[HSE06] YCuZnP2 (P3m1): computed band gap = 0.5 eV